Relaxed structures from a DFT study of F at the Σ5 (001) twist grain boundary in fcc Cu

They can include metastable forms and reference structures, such as a clean host or a free molecule. Learned potentials proposed many of the starting structures, and made any amorphous part.

A periodic cell (Cu149F), relaxed in r2SCAN with the first 20 atoms held:
150
Lattice="5.6536 5.6536 0 -5.6536 5.6536 0 -2.8221 -0.5261 27.4167" pbc="T T T"
Cu 0.778 2.521 0.184
Cu -0.217 4.824 0.183
Cu -3.695 6.005 0.18
Cu 1.959 6.004 0.18
Cu -1.391 6.999 0.187
Cu 4.263 6.999 0.187
Cu 0.778 8.175 0.184
Cu -0.217 10.479 0.183
Cu -1.39 2.632 25.441
Cu -3.695 3.625 25.447
Cu -5.87 4.803 25.442
Cu -0.216 4.804 25.442
Cu -4.876 7.107 25.445
Cu 0.778 7.106 25.445
Cu -1.39 8.286 25.441
Cu -3.695 9.279 25.447
Cu -2.543 0.307 25.665
Cu -2.543 5.96 25.665
Cu -5.37 3.142 27.379
Cu 0.284 3.142 27.379
Cu -0.884 3.111 1.921
Cu -4.226 4.222 1.921
Cu 1.427 4.222 1.92
Cu -2 5.337 1.919
Cu 3.654 5.338 1.92
Cu -3.111 7.647 1.924
Cu 2.542 7.647 1.923
Cu -0.884 8.764 1.922
Cu 0.274 0.838 1.984
Cu 0.273 6.492 1.984
Cu -1.441 1.398 3.725
Cu 0.828 2.537 3.725
Cu -2.565 3.659 3.735
Cu 3.089 3.659 3.736
Cu -0.304 4.782 3.724
Cu -3.688 5.918 3.728
Cu 1.966 5.919 3.728
Cu -1.441 7.051 3.725
Cu 0.828 8.19 3.726
Cu -0.304 10.436 3.725
Cu 0.252 0.826 5.509
Cu -0.878 3.086 5.518
Cu -4.271 4.218 5.522
Cu 1.383 4.22 5.518
Cu -2.007 5.347 5.519
Cu 3.647 5.347 5.521
Cu 0.251 6.479 5.511
Cu -3.14 7.61 5.518
Cu 2.513 7.61 5.519
Cu -0.878 8.74 5.52
Cu -1.452 1.381 7.305
Cu 0.807 2.515 7.304
Cu -2.581 3.646 7.307
Cu -0.32 4.776 7.312
Cu -3.716 5.909 7.305
Cu 1.936 5.907 7.305
Cu -1.454 7.036 7.307
Cu 0.807 8.167 7.31
Cu -2.585 9.3 7.307
Cu -0.32 10.432 7.314
Cu -0.895 3.062 9.098
Cu -4.277 4.208 9.1
Cu 1.363 4.201 9.103
Cu -2.03 5.336 9.097
Cu 3.617 5.339 9.098
Cu -5.419 6.476 9.103
Cu 0.232 6.463 9.105
Cu -3.165 7.599 9.095
Cu 2.499 7.595 9.088
Cu -0.901 8.722 9.093
Cu -5.993 4.767 10.838
Cu -1.492 1.372 10.921
Cu 0.798 2.491 10.93
Cu -2.601 3.605 10.903
Cu -0.356 4.751 10.868
Cu -3.708 5.918 10.901
Cu 1.924 5.91 10.896
Cu -1.493 7.043 10.899
Cu 0.807 8.15 10.879
Cu -2.617 9.271 10.898
Cu -4.298 4.225 12.635
Cu 1.302 4.26 12.629
Cu -5.449 6.397 12.629
Cu 0.14 6.462 12.649
Cu -0.837 8.767 12.621
Cu -0.911 3.054 12.682
Cu -2.026 5.272 12.655
Cu 3.622 5.261 12.667
Cu -3.226 1.908 12.789
Cu -3.143 7.633 12.861
Cu -5.917 4.811 14.575
Cu -0.248 4.951 14.596
F -0.903 2.705 14.679
Cu -3.503 3.664 14.78
Cu 2.143 3.75 14.766
Cu -2.586 5.996 14.819
Cu 3.138 6.094 14.817
Cu -4.733 7.154 14.791
Cu 0.921 7.187 14.78
Cu -1.398 8.146 14.806
Cu -4.239 5.395 16.519
Cu 1.449 5.421 16.514
Cu -0.802 6.517 16.547
Cu 0.326 8.819 16.524
Cu -1.894 9.96 16.529
Cu -0.799 0.87 16.561
Cu -3.074 2.037 16.609
Cu 0.343 3.205 16.569
Cu -1.942 4.311 16.583
Cu -3.084 7.697 16.586
Cu -2.51 0.325 18.332
Cu -1.372 2.591 18.336
Cu -3.648 3.724 18.343
Cu 2.021 3.736 18.336
Cu -0.246 4.85 18.346
Cu -2.524 5.987 18.343
Cu -4.785 7.112 18.33
Cu 0.868 7.105 18.345
Cu -1.371 8.244 18.328
Cu -5.897 4.84 18.351
Cu -0.825 0.888 20.127
Cu -3.086 2.017 20.12
Cu -5.346 3.146 20.135
Cu 0.31 3.148 20.136
Cu -1.953 4.279 20.124
Cu -4.217 5.412 20.126
Cu 1.441 5.41 20.126
Cu -0.827 6.541 20.124
Cu -3.088 7.676 20.115
Cu -1.952 9.933 20.121
Cu -2.528 0.316 21.903
Cu -1.405 2.577 21.91
Cu -3.65 3.708 21.911
Cu -5.92 4.844 21.914
Cu -0.266 4.846 21.912
Cu -2.529 5.971 21.902
Cu -4.788 7.093 21.912
Cu 0.865 7.092 21.914
Cu -1.405 8.23 21.91
Cu -3.649 9.362 21.913
Cu -5.361 3.135 23.649
Cu 0.293 3.137 23.647
Cu -3.091 1.981 23.709
Cu -1.981 4.291 23.709
Cu -4.206 5.406 23.712
Cu 1.448 5.407 23.713
Cu -6.517 6.519 23.707
Cu -0.865 6.519 23.708
Cu -3.092 7.635 23.71
Cu -1.98 9.945 23.711

A periodic cell (Cu149F), relaxed in r2SCAN with the first 20 atoms held:
150
Lattice="5.6536 5.6536 0 -5.6536 5.6536 0 -2.8221 -0.5261 27.4167" pbc="T T T"
Cu 0.778 2.521 0.184
Cu -0.217 4.824 0.183
Cu -3.695 6.005 0.18
Cu 1.959 6.004 0.18
Cu -1.391 6.999 0.187
Cu 4.263 6.999 0.187
Cu 0.778 8.175 0.184
Cu -0.217 10.479 0.183
Cu -1.39 2.632 25.441
Cu -3.695 3.625 25.447
Cu -5.87 4.803 25.442
Cu -0.216 4.804 25.442
Cu -4.876 7.107 25.445
Cu 0.778 7.106 25.445
Cu -1.39 8.286 25.441
Cu -3.695 9.279 25.447
Cu -2.543 0.307 25.665
Cu -2.543 5.96 25.665
Cu -5.37 3.142 27.379
Cu 0.284 3.142 27.379
Cu -0.867 3.117 1.924
Cu -4.209 4.228 1.92
Cu 1.444 4.227 1.919
Cu -1.982 5.343 1.921
Cu 3.671 5.344 1.921
Cu -3.094 7.653 1.923
Cu 2.559 7.653 1.923
Cu -0.867 8.771 1.923
Cu 0.29 0.844 1.985
Cu 0.29 6.498 1.984
Cu -1.409 1.409 3.727
Cu 0.861 2.547 3.727
Cu -2.532 3.671 3.735
Cu 3.122 3.671 3.734
Cu -0.27 4.794 3.726
Cu -3.655 5.931 3.728
Cu 1.999 5.931 3.725
Cu -1.408 7.063 3.726
Cu 0.861 8.202 3.726
Cu -0.27 10.447 3.726
Cu 0.301 0.842 5.511
Cu -0.829 3.103 5.52
Cu -4.222 4.237 5.521
Cu 1.432 4.238 5.519
Cu -1.957 5.364 5.52
Cu 3.695 5.364 5.52
Cu 0.301 6.495 5.513
Cu -3.092 7.627 5.52
Cu 2.56 7.627 5.517
Cu -0.83 8.756 5.52
Cu -1.387 1.404 7.306
Cu 0.871 2.537 7.307
Cu -2.517 3.667 7.309
Cu -0.251 4.796 7.317
Cu -3.654 5.931 7.308
Cu 2.004 5.934 7.308
Cu -1.389 7.053 7.308
Cu 0.871 8.193 7.309
Cu -2.519 9.323 7.308
Cu -0.258 10.455 7.316
Cu -3.08 1.977 9.092
Cu -0.816 3.088 9.108
Cu -4.202 4.236 9.105
Cu 1.459 4.236 9.099
Cu -1.945 5.354 9.092
Cu 3.699 5.369 9.107
Cu -5.342 6.503 9.113
Cu 0.318 6.498 9.11
Cu -3.081 7.627 9.091
Cu -0.825 8.74 9.092
Cu -5.914 4.79 10.823
Cu -0.242 4.782 10.846
Cu -1.385 1.42 10.921
Cu 0.91 2.52 10.904
Cu -2.515 3.64 10.917
Cu -3.621 5.958 10.88
Cu 2.036 5.964 10.907
Cu -1.4 7.056 10.899
Cu 0.899 8.188 10.903
Cu -2.507 9.295 10.913
Cu -4.22 4.316 12.606
Cu 1.429 4.274 12.626
Cu -1.928 5.312 12.643
Cu 3.708 5.313 12.639
Cu 0.269 6.449 12.629
Cu -0.744 3.12 12.656
Cu -0.725 8.747 12.66
Cu -3.016 7.659 12.84
Cu -3.092 2.004 12.87
F -5.474 6.073 13.183
Cu -0.276 4.819 14.577
Cu -6.042 4.701 14.692
Cu -4.822 7.252 14.691
Cu -1.511 2.562 14.825
Cu -3.67 3.684 14.816
Cu 2.048 3.704 14.807
Cu -2.625 5.967 14.798
Cu 2.991 6.004 14.801
Cu 0.82 7.173 14.795
Cu -1.481 8.132 14.816
Cu -0.866 0.867 16.517
Cu 0.244 3.155 16.516
Cu -4.308 5.403 16.518
Cu 1.353 5.392 16.546
Cu -0.866 6.497 16.547
Cu -3.148 2.001 16.609
Cu -1.995 4.288 16.551
Cu -3.167 7.644 16.574
Cu 0.24 8.8 16.563
Cu -1.996 9.936 16.562
Cu -1.43 2.571 18.335
Cu -3.704 3.711 18.339
Cu 1.947 3.703 18.334
Cu -5.961 4.839 18.347
Cu -0.31 4.824 18.348
Cu -2.578 5.96 18.339
Cu 3.085 5.957 18.343
Cu -4.845 7.094 18.337
Cu 0.81 7.091 18.348
Cu -1.446 8.219 18.334
Cu -0.871 0.875 20.128
Cu -3.13 2.005 20.117
Cu -5.395 3.134 20.129
Cu 0.263 3.134 20.135
Cu -2.001 4.263 20.125
Cu -4.262 5.397 20.126
Cu 1.392 5.394 20.125
Cu -0.873 6.525 20.126
Cu -3.135 7.657 20.119
Cu -1.999 9.915 20.122
Cu -2.56 0.305 21.902
Cu -1.437 2.566 21.913
Cu -3.684 3.697 21.91
Cu -5.952 4.835 21.913
Cu -0.298 4.836 21.913
Cu -2.561 5.96 21.904
Cu -4.821 7.082 21.913
Cu 0.835 7.083 21.91
Cu -1.436 8.219 21.911
Cu -3.681 9.352 21.912
Cu -5.378 3.13 23.649
Cu 0.277 3.131 23.649
Cu -3.108 1.976 23.71
Cu -1.998 4.285 23.71
Cu -4.223 5.401 23.711
Cu 1.43 5.402 23.711
Cu -6.534 6.513 23.711
Cu -0.88 6.513 23.709
Cu -3.108 7.629 23.71
Cu -1.996 9.94 23.71

A periodic cell (Cu149F), relaxed in r2SCAN with the first 20 atoms held:
150
Lattice="5.6536 5.6536 0 -5.6536 5.6536 0 -2.8221 -0.5261 27.4167" pbc="T T T"
Cu 0.778 2.521 0.184
Cu -0.217 4.824 0.183
Cu -3.695 6.005 0.18
Cu 1.959 6.004 0.18
Cu -1.391 6.999 0.187
Cu 4.263 6.999 0.187
Cu 0.778 8.175 0.184
Cu -0.217 10.479 0.183
Cu -1.39 2.632 25.441
Cu -3.695 3.625 25.447
Cu -5.87 4.803 25.442
Cu -0.216 4.804 25.442
Cu -4.876 7.107 25.445
Cu 0.778 7.106 25.445
Cu -1.39 8.286 25.441
Cu -3.695 9.279 25.447
Cu -2.543 0.307 25.665
Cu -2.543 5.96 25.665
Cu -5.37 3.142 27.379
Cu 0.284 3.142 27.379
Cu -0.877 3.126 1.921
Cu -4.22 4.238 1.922
Cu 1.434 4.238 1.921
Cu -1.992 5.354 1.922
Cu 3.661 5.354 1.921
Cu -3.104 7.664 1.921
Cu 2.549 7.664 1.922
Cu -0.876 8.781 1.921
Cu 0.28 0.855 1.984
Cu 0.28 6.508 1.985
Cu -1.428 1.43 3.725
Cu 0.841 2.568 3.726
Cu -2.55 3.692 3.737
Cu 3.103 3.691 3.736
Cu -0.29 4.813 3.727
Cu -3.673 5.953 3.726
Cu 1.979 5.952 3.728
Cu -1.427 7.084 3.726
Cu 0.841 8.221 3.727
Cu -0.291 10.467 3.725
Cu 0.272 0.872 5.508
Cu -0.858 3.132 5.52
Cu -4.25 4.268 5.518
Cu 1.404 4.267 5.521
Cu -1.986 5.397 5.522
Cu 3.666 5.394 5.52
Cu 0.271 6.525 5.512
Cu -3.119 7.658 5.519
Cu 2.533 7.657 5.518
Cu -0.857 8.787 5.521
Cu -1.425 1.443 7.306
Cu 0.833 2.577 7.305
Cu -2.556 3.708 7.308
Cu -0.296 4.836 7.315
Cu -3.691 5.971 7.304
Cu 1.965 5.971 7.306
Cu -1.426 7.101 7.312
Cu 0.836 8.233 7.306
Cu -2.553 9.361 7.311
Cu -0.296 10.496 7.312
Cu -3.119 2.019 9.092
Cu -0.865 3.138 9.105
Cu -4.255 4.287 9.099
Cu 1.403 4.277 9.095
Cu -2.006 5.412 9.099
Cu 3.656 5.414 9.106
Cu -5.387 6.552 9.103
Cu 0.27 6.55 9.093
Cu -3.133 7.67 9.093
Cu -0.858 8.809 9.106
Cu -0.298 4.857 10.834
Cu -1.453 1.465 10.93
Cu 0.837 2.576 10.928
Cu -2.584 3.706 10.893
Cu -5.939 4.877 10.873
Cu -3.699 6.017 10.926
Cu 1.966 6.007 10.899
Cu -1.441 7.124 10.882
Cu 0.864 8.23 10.898
Cu -2.578 9.359 10.883
Cu -0.861 3.222 12.622
Cu 1.351 4.37 12.644
Cu 3.652 5.31 12.644
Cu -1.981 5.382 12.633
Cu 0.188 6.541 12.65
Cu -0.772 8.841 12.633
Cu -4.265 4.336 12.65
Cu -5.554 6.534 12.761
Cu -2.996 7.751 12.757
Cu -3.117 1.985 12.872
F -4.373 7.192 14.259
Cu -5.962 4.729 14.609
Cu -0.308 4.808 14.576
Cu -1.42 2.459 14.792
Cu -3.614 3.643 14.806
Cu 2.039 3.663 14.808
Cu -2.616 5.935 14.843
Cu 3.076 5.943 14.822
Cu 0.898 7.102 14.818
Cu -1.399 8.098 14.792
Cu -0.821 0.806 16.54
Cu 0.278 3.099 16.524
Cu -1.942 4.232 16.528
Cu 1.383 5.334 16.537
Cu -0.838 6.473 16.542
Cu 0.294 8.771 16.546
Cu -1.946 9.877 16.535
Cu -3.087 1.959 16.599
Cu -4.262 5.339 16.564
Cu -3.097 7.629 16.62
Cu -1.392 2.534 18.332
Cu -3.659 3.661 18.347
Cu 1.979 3.67 18.333
Cu -5.93 4.797 18.349
Cu -0.28 4.796 18.349
Cu -2.54 5.917 18.333
Cu 3.113 5.912 18.339
Cu -4.809 7.06 18.328
Cu 0.851 7.053 18.333
Cu -1.391 8.196 18.347
Cu -0.843 0.848 20.126
Cu -3.101 1.97 20.115
Cu -5.36 3.107 20.134
Cu 0.29 3.106 20.136
Cu -1.971 4.235 20.125
Cu -4.235 5.369 20.124
Cu 1.417 5.365 20.124
Cu -0.846 6.501 20.122
Cu -3.107 7.629 20.117
Cu -1.973 9.889 20.124
Cu -2.542 0.286 21.903
Cu -1.417 2.547 21.912
Cu -3.662 3.677 21.912
Cu -5.933 4.817 21.911
Cu -0.279 4.819 21.913
Cu -2.541 5.941 21.901
Cu -4.801 7.064 21.912
Cu 0.853 7.063 21.909
Cu -1.417 8.201 21.912
Cu -3.662 9.333 21.912
Cu -5.367 3.121 23.648
Cu 0.286 3.121 23.647
Cu -3.099 1.966 23.711
Cu -1.987 4.276 23.709
Cu -4.213 5.392 23.71
Cu 1.441 5.392 23.713
Cu -6.524 6.504 23.708
Cu -0.87 6.504 23.709
Cu -3.098 7.619 23.711
Cu -1.986 9.93 23.709

A periodic cell (Cu149F), relaxed in r2SCAN with the first 20 atoms held:
150
Lattice="5.6536 5.6536 0 -5.6536 5.6536 0 -2.8221 -0.5261 27.4167" pbc="T T T"
Cu 0.778 2.521 0.184
Cu -0.217 4.824 0.183
Cu -3.695 6.005 0.18
Cu 1.959 6.004 0.18
Cu -1.391 6.999 0.187
Cu 4.263 6.999 0.187
Cu 0.778 8.175 0.184
Cu -0.217 10.479 0.183
Cu -1.39 2.632 25.441
Cu -3.695 3.625 25.447
Cu -5.87 4.803 25.442
Cu -0.216 4.804 25.442
Cu -4.876 7.107 25.445
Cu 0.778 7.106 25.445
Cu -1.39 8.286 25.441
Cu -3.695 9.279 25.447
Cu -2.543 0.307 25.665
Cu -2.543 5.96 25.665
Cu -5.37 3.142 27.379
Cu 0.284 3.142 27.379
Cu -0.883 3.107 1.922
Cu -4.225 4.219 1.922
Cu 1.428 4.219 1.922
Cu -1.998 5.334 1.92
Cu 3.654 5.335 1.919
Cu -3.111 7.643 1.924
Cu 2.543 7.645 1.924
Cu -0.883 8.761 1.922
Cu 0.275 0.835 1.984
Cu 0.274 6.488 1.984
Cu -1.44 1.392 3.726
Cu 0.829 2.53 3.727
Cu -2.563 3.653 3.737
Cu 3.091 3.653 3.735
Cu -0.303 4.775 3.727
Cu -3.685 5.913 3.728
Cu 1.968 5.913 3.726
Cu -1.439 7.045 3.725
Cu 0.829 8.185 3.726
Cu -0.303 10.43 3.724
Cu 0.253 0.816 5.509
Cu -0.876 3.077 5.523
Cu -4.27 4.21 5.52
Cu 1.386 4.21 5.519
Cu -2.005 5.338 5.522
Cu 3.647 5.337 5.519
Cu 0.254 6.471 5.509
Cu -3.137 7.602 5.518
Cu 2.515 7.601 5.521
Cu -0.876 8.732 5.522
Cu -1.449 1.368 7.306
Cu 0.811 2.502 7.306
Cu -2.58 3.634 7.311
Cu -0.316 4.765 7.313
Cu -3.717 5.897 7.305
Cu 1.939 5.895 7.305
Cu -1.446 7.024 7.307
Cu 0.811 8.159 7.31
Cu -2.581 9.286 7.314
Cu -0.323 10.421 7.318
Cu -0.894 3.05 9.105
Cu -4.292 4.202 9.097
Cu 1.37 4.189 9.107
Cu -2.028 5.327 9.095
Cu 3.613 5.311 9.104
Cu -5.415 6.462 9.112
Cu 0.246 6.462 9.097
Cu -3.145 7.575 9.089
Cu 2.499 7.577 9.095
Cu -0.893 8.703 9.114
Cu -0.346 4.752 10.834
Cu -1.513 1.333 10.878
Cu 0.826 2.476 10.884
Cu -2.618 3.62 10.861
Cu -6.005 4.76 10.86
Cu -3.698 5.916 10.927
Cu 1.926 5.879 10.935
Cu -1.47 7.006 10.923
Cu 0.832 8.132 10.896
Cu -2.611 9.225 10.916
Cu 1.243 4.189 12.63
Cu -4.303 4.261 12.624
Cu -0.794 8.727 12.642
Cu -1.97 5.174 12.675
Cu 3.592 5.18 12.69
Cu -5.457 6.407 12.658
Cu 0.162 6.409 12.668
F -1.013 2.567 12.755
Cu -3.259 1.929 12.852
Cu -3.117 7.602 12.872
Cu -5.939 4.836 14.589
Cu -0.219 4.919 14.661
Cu -1.362 2.612 14.759
Cu -3.578 3.725 14.79
Cu 2.084 3.733 14.779
Cu -2.532 5.999 14.811
Cu 3.087 6.051 14.819
Cu -4.706 7.149 14.814
Cu 0.879 7.214 14.794
Cu -1.425 8.194 14.829
Cu -0.799 0.904 16.513
Cu 0.319 3.192 16.522
Cu -1.915 4.3 16.54
Cu -4.228 5.409 16.539
Cu 1.432 5.431 16.546
Cu 0.303 8.847 16.545
Cu -1.926 9.972 16.546
Cu -3.061 2.056 16.573
Cu -0.805 6.548 16.564
Cu -3.078 7.694 16.604
Cu -2.511 0.339 18.331
Cu -1.372 2.599 18.339
Cu -3.646 3.732 18.34
Cu 2.005 3.738 18.339
Cu -5.908 4.867 18.343
Cu -0.251 4.856 18.349
Cu -2.518 5.979 18.336
Cu -4.787 7.121 18.335
Cu 0.88 7.125 18.333
Cu -1.378 8.258 18.344
Cu -0.827 0.896 20.125
Cu -3.087 2.025 20.118
Cu -5.347 3.157 20.132
Cu 0.308 3.156 20.134
Cu -1.955 4.285 20.124
Cu -4.217 5.417 20.124
Cu 1.438 5.419 20.124
Cu -0.824 6.55 20.12
Cu -3.089 7.679 20.114
Cu -1.955 9.942 20.123
Cu -2.529 0.322 21.903
Cu -1.406 2.582 21.912
Cu -3.651 3.713 21.912
Cu -5.92 4.851 21.912
Cu -0.267 4.851 21.912
Cu -2.528 5.975 21.899
Cu -4.789 7.098 21.911
Cu 0.864 7.099 21.91
Cu -1.406 8.235 21.911
Cu -3.651 9.367 21.91
Cu -5.361 3.139 23.649
Cu 0.292 3.139 23.648
Cu -3.093 1.984 23.71
Cu -1.981 4.295 23.711
Cu -4.206 5.41 23.711
Cu 1.447 5.41 23.711
Cu -6.518 6.521 23.708
Cu -0.864 6.522 23.708
Cu -3.093 7.637 23.709
Cu -1.981 9.948 23.71

A slab (Cu150F), relaxed in r2SCAN with the first 20 atoms held:
151
Lattice="5.6536 5.6536 0 -5.6536 5.6536 0 0 0 38.16" pbc="T T F"
Cu 0.785 1.468 17.111
Cu -1.386 2.646 17.111
Cu 1.963 3.638 17.111
Cu -0.207 4.817 17.111
Cu 0.785 7.121 17.111
Cu -1.386 8.3 17.111
Cu 1.963 9.292 17.111
Cu -0.207 10.47 17.111
Cu -2.538 5.969 17.332
Cu 3.116 5.969 17.332
Cu 0.289 3.142 19.046
Cu 0.289 8.796 19.046
Cu -3.035 4.294 19.266
Cu 2.619 4.294 19.266
Cu -0.863 5.473 19.266
Cu 4.791 5.473 19.266
Cu -4.213 6.466 19.266
Cu 1.441 6.465 19.266
Cu -2.042 7.644 19.266
Cu 3.612 7.644 19.266
Cu 0.854 1.446 6.488
Cu -1.408 2.576 6.488
Cu -3.669 3.708 6.488
Cu 1.985 3.708 6.488
Cu -0.277 4.839 6.488
Cu -2.539 5.969 6.488
Cu 3.115 5.969 6.488
Cu 0.854 7.1 6.488
Cu -1.408 8.23 6.488
Cu -0.277 10.492 6.488
Cu -0.842 0.881 8.22
Cu 0.288 3.142 8.219
Cu -1.973 4.273 8.22
Cu 3.681 4.272 8.22
Cu -4.235 5.403 8.22
Cu 1.419 5.403 8.22
Cu -0.842 6.535 8.22
Cu -3.104 7.666 8.22
Cu 2.55 7.665 8.22
Cu 0.288 8.796 8.219
Cu 0.853 1.447 10.013
Cu -1.407 2.578 10.013
Cu -3.67 3.707 10.013
Cu 1.984 3.707 10.013
Cu -0.276 4.838 10.013
Cu -2.539 5.969 10.011
Cu 3.115 5.969 10.011
Cu 0.853 7.101 10.013
Cu -1.407 8.232 10.013
Cu -0.276 10.491 10.014
Cu -0.842 0.882 11.797
Cu 0.289 3.143 11.807
Cu -1.972 4.273 11.797
Cu 3.682 4.273 11.797
Cu -4.234 5.402 11.797
Cu 1.419 5.402 11.797
Cu -0.842 6.536 11.796
Cu -3.105 7.665 11.797
Cu 2.548 7.665 11.797
Cu 0.289 8.796 11.807
Cu 0.854 1.438 13.583
Cu -1.416 2.577 13.582
Cu -3.661 3.708 13.583
Cu 1.992 3.708 13.583
Cu -0.277 4.846 13.583
Cu -2.538 5.969 13.573
Cu 3.115 5.969 13.573
Cu 0.854 7.092 13.583
Cu -1.416 8.23 13.583
Cu -0.277 10.5 13.582
Cu 0.289 3.142 15.317
Cu 0.288 8.796 15.318
Cu -0.867 0.871 15.381
Cu -1.982 4.298 15.382
Cu 3.671 4.298 15.381
Cu -4.209 5.413 15.38
Cu 1.445 5.413 15.381
Cu -0.867 6.525 15.381
Cu -3.094 7.64 15.38
Cu 2.56 7.64 15.381
Cu -0.267 1.472 21.001
Cu 1.96 2.587 21.001
Cu -1.383 3.699 21.002
Cu -4.809 4.814 21.002
Cu 0.844 4.815 21.002
Cu -0.268 7.125 21.001
Cu 1.96 8.241 21.001
Cu -1.383 9.352 21.002
Cu -2.538 5.969 21.065
Cu 3.115 5.97 21.065
Cu -1.973 2.021 22.803
Cu 0.288 3.143 22.814
Cu -3.105 4.266 22.804
Cu 2.549 4.266 22.803
Cu -0.835 5.404 22.805
Cu 4.819 5.404 22.803
Cu -4.243 6.537 22.803
Cu 1.411 6.537 22.804
Cu -1.973 7.674 22.804
Cu 0.289 8.797 22.813
Cu -0.279 1.448 24.594
Cu 1.984 2.578 24.597
Cu -1.408 3.711 24.594
Cu -4.799 4.841 24.594
Cu 0.854 4.84 24.594
Cu -2.539 5.971 24.584
Cu 3.115 5.97 24.584
Cu -0.279 7.102 24.594
Cu 1.984 8.231 24.597
Cu -1.407 9.364 24.593
Cu -1.977 2.015 26.38
Cu 0.285 3.147 26.384
Cu -3.1 4.279 26.381
Cu 2.548 4.274 26.38
Cu -0.844 5.407 26.384
Cu 4.809 5.407 26.38
Cu -4.232 6.538 26.38
Cu 1.416 6.533 26.381
Cu -1.973 7.664 26.382
Cu 0.29 8.796 26.382
Cu -0.278 1.454 28.163
Cu 1.983 2.58 28.177
Cu -1.42 3.711 28.18
Cu -4.795 4.841 28.162
Cu 0.853 4.831 28.181
Cu -2.539 5.982 28.182
Cu 3.109 5.973 28.164
Cu -0.266 7.102 28.179
Cu 1.984 8.233 28.178
Cu -1.41 9.358 28.163
Cu 4.81 5.406 29.925
Cu -1.969 2 29.978
Cu 0.276 3.13 29.981
Cu -3.121 4.287 29.981
Cu 2.562 4.281 29.978
Cu -0.843 5.407 29.957
Cu -4.251 6.534 29.979
Cu 1.433 6.527 29.982
Cu -1.963 7.684 29.981
Cu 0.283 8.813 29.978
Cu -0.272 1.496 31.744
Cu 1.984 2.581 31.696
Cu -1.426 3.728 31.7
Cu -4.755 4.834 31.745
Cu 0.835 4.825 31.699
Cu -2.522 5.989 31.699
Cu 3.069 5.978 31.745
Cu -0.261 7.087 31.701
Cu 1.984 8.234 31.695
Cu -1.415 9.32 31.741
F 4.819 5.418 32.944
